Compound & Functional & Result \\
\hline
Tl(0001) on Ta2C(0001) (anti-CdI2 structure) & r2SCAN+rVV10 & work of separation 2.21 J/m²; work of adhesion (at most twice the metal's surface energy) 0.938 J/m²; contact angle 0 degrees; spacing 2.52 Å \\
Zn0.6875Cd0.3125Se/Zn0.5625Mg0.4375Se on Zn0.75Cd0.25Se(001) & HSE06 + SOC & electron barrier from the first layer into the second 0.444 eV; hole barrier from the first layer into the second 0.415 eV; calculated first layer's gap 1.91 eV; calculated second layer's gap 2.77 eV \\